Simulation summary

fluorinated (-111) facet of m-HfO2 carrying 18.3 F per square nanometre, reaction Hf* + 4 F* + SiCl4(g) → Hf vacancy + HfF3Cl(g) + SiFCl3(g) at a top Hf atom (originally bonded to already come out onto the surface, 6.3 Å from its site, and has 6 F), surface: rebuilt, cell area: 1.31 nm² by HSE06-D3(BJ)//r2SCAN+rVV10 (remark: r2SCAN+rVV10 missed its lab check on which materials etch; the surface has many rebuilt forms, and lower ones may exist; the surface is metastable, as it has a lower form) -> ΔE_rxn per atom removed (overall reaction) 2.33 eV
an isolated pair of neutral K and Lu atoms, lowest electronic state found by scalar-relativistic r2SCAN -> energy of the next electron configuration found above the lowest at 0.7 Å separation 0.29 eV, energy of the next electron configuration found above the lowest at 0.8 Å separation 0.54 eV, energy of the next electron configuration found above the lowest at 0.9 Å separation 0.82 eV, energy of the next electron configuration found above the lowest at 1 Å separation 0.54 eV, energy of the next electron configuration found above the lowest at 1.1 Å separation 0.60 eV, energy of the next electron configuration found above the lowest at 1.2 Å separation 0.57 eV
adsorbate-free Ru(0001) against non-crystalline Si3N4 with 4.3 NH2 and 4.3 NH per square nanometre, initial uptake of bis(ethylcyclopentadienyl)ruthenium after the inhibitor acetic acid (100 Pa; a layer with a one-molecule gap in each cell wherever it stays), at 10 Pa precursor by transition-state theory on r2SCAN+rVV10 (no better than guessing on published processes) (remark: this method missed its lab check on sticking probabilities; first steps on ideal surfaces, not a film's selectivity; one patch of a glass that a learned potential made; the slab has a lower form; this approach missed its lab check on selectivity; uptake on Ru(0001) is rough; uptake on Si3N4 is rough) -> log10 of the Ru(0001)/Si3N4 uptake rate ratio at 150 °C 23.4, log10 of the Ru(0001)/Si3N4 uptake rate ratio at 250 °C 18.8, log10 of the Ru(0001)/Si3N4 uptake rate ratio at 350 °C 15.8
Σ43 (761)[-111] symmetric tilt grain boundary in fcc Rh by PBEsol (remark: the same calculation in r2SCAN missed its lab check; a lower structure may exist; may depend on the cell's size) -> specific grain boundary energy 1.468 J/m^2
SiClF3 on Si-terminated C54-TiSi2(111) by optB88-vdW//rev-vdW-DF2 (remark: the same calculation in rev-vdW-DF2 missed its lab check) -> energy of adsorption (negative = exothermic) -0.34 eV, formation energy referenced to gas-phase HF, SiH4, HCl and H2 -5.16 eV
amorphous Si3N4 film surface with NH2 and NH site densities of 4.3 and 4.3 nm⁻², respectively, reaction N-H* + Ru(EtCp)2 → N-Ru(EtCp)* + EtCpH (Ru(EtCp)2 = bis(ethylcyclopentadienyl)ruthenium) at a full inhibitor layer of benzotriazole (bound by benzotriazole + NH2* → C6H4N3* + NH3; 3.4 per nm²), less one molecule per cell,, 1.16 nm² supercell, gas pressure 10 Pa by transition-state theory on rev-vdW-DF2//r2SCAN+rVV10 (remark: not checked against measurements; its edge-sharing tetrahedra may be unusually reactive; one patch of a glass that a learned potential made; the slab has a lower form; with estimated vibrations) -> activation energy for reaction out of the adsorbed state from the Arrhenius equation at 250 °C 2.80 eV, log k (base 10, k in s⁻¹) for the surface reaction from the adsorbed state at 250 °C -14.1, decadic logarithm of the reverse reaction rate constant, k in s⁻¹, at 250 °C 6.1, E_a for desorption of the gaseous product (Arrhenius, 250 °C) 0.66 eV, log10 of the first-order rate constant for desorption of the gaseous product in s⁻¹ at 250 °C 12.1, log10 of the reactive sticking probability at 250 °C -24.3
CC(O)CHCO(ads) → CHC(C)O(ads) + CO(ads) on Mo(111) by harmonic transition-state theory on r2SCAN+rVV10//rev-vdW-DF2 (remark: the same calculation in rev-vdW-DF2 missed its lab check on barriers) -> lg(k_fwd/s⁻¹) at 200 °C 5.5, lg(k_fwd/s⁻¹) at 300 °C 6.8, lg(k_fwd/s⁻¹) at 400 °C 7.8, log10 of the reverse reaction rate per site in s⁻¹ at unit coverages and 300 °C 4.3
amorphous In-Ga-Zn-O (In:Ga:Zn = 5:1:6), O atom (bonded to 2 In, 1 Ga and 1 Zn; 3.60 Å from the defect) at an O vacancy (charge +2; the missing O was bonded to 3 In; nearest metals In at 2.3 Å, In at 2.5 Å, In at 3.0 Å, In at 3.2 Å and In at 3.3 Å) by r²SCAN (remark: not checked against measurements; a learned potential made the glass; includes a lasting rearrangement of the glass; without the cell's charged background, about 0.2 eV higher per unit of positive charge; with the core hole its sign may differ) -> initial-state O 1s binding energy relative to the average for oxygen in the defect-free film 0.61 eV, O 1s binding energy shift in the initial-state approximation, relative to the same atom without the defect 0.25 eV
S at the Σ13 (320)[001] symmetric tilt grain boundary in fcc Cu, substituting for Cu 0.8 Å from the boundary plane, one solute atom per 0.69 nm² by r²SCAN (remark: this method missed its lab check; the solute relaxes over 1 Å off that site) -> solute binding energy relative to a substitutional site in bulk Cu, negative if bound -0.64 eV
gas-phase dissociation Al(OH2)⁻ (rearranged) → Al⁻ + H2O by ωB97M-V//ωB97X-D3(BJ) (remark: not checked against measurements) -> dissociation energy D_0 2.79 eV
clean W(110), reaction C2H3O2* + NH3 → AcOH + NH2* at a full inhibitor layer of acetic acid (bound by AcOH → C2H3O2* + ½ H2; 7.4 per nm²), 1.48 nm² supercell, gas pressure 10 Pa by transition-state theory on r2SCAN+rVV10 (remark: this method missed its lab check on layers' densities and losses; the loss may only thin the layer) -> log10(r_net / s⁻¹) per site at 150 °C, competing reactions neglected -16.1, log10(r_net / s⁻¹) per site at 250 °C, competing reactions neglected -12.8, log10(r_net / s⁻¹) per site at 350 °C, competing reactions neglected -10.6, log10(r_net / s⁻¹) per site at 450 °C, competing reactions neglected -8.9
amorphous SiO2 on amorphous InGaZnO4, O atom (bonded to 2 Si at 1.59 to 1.61 Å with an angle of 134°; 5.6 Å into the amorphous SiO2 from the interface) in a stack by HSE06 ΔSCF (remark: atoms' shifts narrowly missed their lab check; one small model of the interface; includes this model's interface dipole) -> O 1s binding energy shift relative to the average inside the amorphous InGaZnO4 1.47 eV
AlN(0001) with 3/4 ML NH2 and 1/4 ML NH3 on the top-layer Al atoms, MoO2Br2 adsorbed, 1.00 nm² surface unit cell by transition-state theory on ωB97M-V//r2SCAN+rVV10 (remark: not checked against measurements; includes a surface proton's move; the polar slab has an unscreened field) -> log10 of the rate coefficient for molecular desorption in s⁻¹ at 150 °C 12.4
amorphous In-Ga-Zn-O (In:Ga:Zn = 2:1:1), O atom (bonded to 2 In and 2 Zn; 3.97 Å from the defect) at an O vacancy (charge 0; the missing O was bonded to 1 Ga and 2 Zn; nearest metals Ga at 1.6 Å, Zn at 1.6 Å, Zn at 2.8 Å, Zn at 3.0 Å and Zn at 3.3 Å) by HSE06 on r2SCAN geometries (remark: such values missed their lab check; a learned potential made the glass) -> C_Q(¹⁷O) 1.73 MHz
α-Al2O3 (space group R-3c), Co in an interstitial position (Co_i), spin state with total moment 2 μB for defect charge +1 and 1 μB for defect charge 0 by r²SCAN (remark: one charge is never the lowest (negative U)) -> mass-weighted structural difference ΔQ = (Σ m_i ΔR_i²)^½ between charge states +1 and 0 4.92 amu^½ Å, max. atomic displacement, +1/0 0.55 angstrom
bare monoclinic HfO2(-111), reaction Hf(tfac)3* + Htfac(g) → Hf(tfac)4* + H* (on O) (tfac = trifluoroacetylacetonate) at a top Hf atom (originally bonded to 6 O), 1.31 nm² cell by HSE06-D3(BJ)//r2SCAN+rVV10 (remark: not checked against measurements; a state may be metastable; crowded by its periodic images) -> reaction energy of ligand uptake -1.72 eV
amorphous InGaZnO4, O atom (bonded to 2 In and 1 Ga; 3.22 Å from the defect) at an O vacancy (charge +2; the missing O was bonded to 2 In and 1 Ga; nearest metals In at 2.3 Å, Ga at 2.9 Å, In at 3.0 Å, Ga at 3.7 Å and Ga at 3.8 Å) by HSE06 on r2SCAN geometries (remark: such values missed their lab check; a learned potential made the glass) -> C_Q(¹⁷O) 5.85 MHz
Sc substituting for Hf at the 180° domain wall on (010) in ferroelectric orthorhombic (Pca2_1) HfO2, tetragonal order parameter of equal sign on both sides, polar layers in registry, charge q = -1, defect at (0, 0, 0) referred to the nonpolar parent cell, 53 Å² of wall per defect, wall moves by O shifting within its tetrahedral cation cage by LDA on r2SCAN+rVV10 geometries (remark: not checked against measurements) -> pristine-wall migration barrier for the same area of wall 0.191 eV
w-ZnO:Mg with Mg at 16.7% of cation sites, (0001) film, biaxial strain ε = 0%, one Zn40Mg8O48 quasirandom cell, no domain walls by r2SCAN+rVV10 (remark: not checked against measurements) -> elastic stiffness constant C11 209 GPa, elastic stiffness constant C12 129 GPa, elastic stiffness constant C13 114 GPa, elastic stiffness constant C33 211 GPa, elastic stiffness constant C44 39 GPa
GaN(0001) with H background coverage around the reaction site, reaction NH3(g) + CH3* → NH2* + CH4(g) (exchange with a surface group; the molecule's H atom bonds to the surface group's C atom, and the rest of the molecule stays on the surface) at a surface Ga atom, H-covered to 0.75 monolayer, next to an H-covered Ga, 1.05 nm² periodic surface cell by transition-state theory on r2SCAN+rVV10 (remark: not checked against measurements) -> log₁₀ of the rate of crossing the barrier from the gas, per free site, in s⁻¹, at p = 1 Torr and T = 700 °C 4.2, log₁₀ of the rate of crossing the barrier from the gas, per free site, in s⁻¹, at p = 1 Torr and T = 900 °C 3.9, log₁₀ of the rate of crossing the barrier from the gas, per free site, in s⁻¹, at p = 1 Torr and T = 1100 °C 3.7, log10[k(700 °C)/s⁻¹], starting from the adsorbed state 5.9, log10[k(900 °C)/s⁻¹], starting from the adsorbed state 7.2, log10[k(1100 °C)/s⁻¹], starting from the adsorbed state 8.0
α-cristobalite SiO2(101) surface with 4.9 single silanols/nm², etch step (*O)3Hf(OH) + HCl(g) → (*O)3HfCl + H2O(g) (HCl replacing OH; Hf in place of the reacting Si atom), 1.63 nm² supercell by r2SCAN+rVV10 (remark: the saddle covers only a later part of the step; so low a frequency is only rough) -> ν_imag(TS) (lower bound) 89 1/cm
gas-phase reaction GeCl3(OPh) → GeCl3 + OPh by CCSD(T)//PBE0-D3(BJ) (remark: not checked against measurements) -> enthalpy of bond dissociation at 298 K 293.1 kJ mol⁻¹
Ru(0001) with one fcc-bound H atom per top-layer Ru atom, N atom (in C11H24N3Zr, which has no bond to the surface; bonded to 2 C and Zr; one of 2 alike) of reacted ZrCp(NMe2)3 (turned into C11H24N3Zr (with H from the slab, with no bond to the surface)), surface coverage 0.99 nm⁻² by PBEsol ΔSCF on r2SCAN+rVV10 geometries (remark: its lab check passed, but had no case like this; other products may be lower; the hole is probably overscreened in this small cell; a charge-transfer final state, so the main line may lie higher) -> N 1s core-level binding energy (CLBE, Fermi-level reference, aligned to one measured peak) 399.31 eV
tetragonal (P42/nmc) phase of Hf0.5Zr0.5O2 doped with Gd on 12.5% of cation sites, with 3.12% of the O sites vacant for charge compensation, +2% biaxial strain relative to the polar phase's (001) plane, lowest-energy orientation for this phase, one Hf14Zr14Gd4O62 SQS cell by r2SCAN+rVV10 (remark: the tetragonal cell is distorted, and is tetragonal only on average) -> average transverse effective charge Z*_T of Gd 3.96 e, average transverse effective charge Z*_T of Hf 5.18 e, average transverse effective charge Z*_T of Zr 5.28 e, average transverse effective charge Z*_T of O -2.62 e
monoclinic Ga2O3, Ga interstitial (Ga_i), spin state with total moment 1 μB for defect charge +2 and 0 μB for defect charge +1 by HISS (remark: one charge is never the lowest (negative U)) -> mass-weighted structural difference ΔQ = (Σ m_i ΔR_i²)^½ between charge states +2 and +1 3.08 amu^½ Å, max. atomic displacement, +2/+1 0.24 angstrom
cubic AlRu (space group Pm-3m), isolated [100] wire in vacuum, 0.58 nm in diameter,, Al3Ru3 per period, 6 atoms in total by r²SCAN (remark: magnetic here, unlike the bulk, perhaps spuriously) -> mean relative bond-length change Δd/d_0 on relaxing the ideal bulk-truncated structure -2.8 %, greatest width of the nanowire between atomic centres 4.4 angstrom
Si(100) (2×1) surface with two H per dimer, one on each dimer atom, reaction Si-H* + Hf(NEtMe)4 → Si-Hf(NEtMe)3* + HNEtMe (ligand exchange on a hydrogen-ended surface), surface cell area 1.18 nm² by rev-vdW-DF2//r2SCAN+rVV10 (remark: not checked against measurements; a lower path may exist) -> E_a,overall incl. desorption (largest energy increase from any state to a later one) 0.76 eV
Zr (space group P63/mmc), Ta migration by the vacancy mechanism, on Zr's site, paired with a vacancy of Zr by optB86b-vdW on r2SCAN geometries (remark: the same calculation in r2SCAN missed its lab check on differences between solutes) -> Q with thermal equilibrium vacancies 2.94 eV, activation energy of diffusion at a fixed vacancy concentration 0.77 eV
reaction CrF4(g) + e⁻ → CrF3⁺(g) + F(g) + 2e⁻ by r2SCAN-D4//ωB97X-D3(BJ) (remark: not checked against measurements) -> thermodynamic threshold (T = 0 K) 15.20 eV
the reaction CH3C(CH2)CH3* → CH3C(CH2)CH2* + H* on Al/Sc-terminated Al3Sc(111) by rev-vdW-DF2 -> d(C–H) at the transition state for the bond being cleaved 1.52 angstrom, rigid-slab imaginary frequency at the first-order saddle point, given as a positive number 957 1/cm, transition-state net Bader charge of the adsorbate -1.08 e, ZPE difference between transition state and initial state -0.17 eV
one Zn atom on free-standing monolayer 1T-ZrS2 with one S vacancy in the upper face, at the transition state for passing through by r2SCAN+rVV10 -> ΔE_def(sheet) 0.73 eV
gaseous HfCl4(NCMe)⁺, doublet, cation of: (acetonitrile)tetrachlorohafnium by ωB97X-D3(BJ) -> shortest central atom–ligand distance d(Hf–Cl) 2.284 angstrom, max. central atom-ligand distance d(Hf-Cl) 2.463 angstrom, r(Hf-N) 2.234 angstrom, minimum bond angle θ(Cl–Hf–Cl) 63 °, max. bond angle Cl-Hf-Cl 124 °, minimum Cl-Hf-N angle 84 °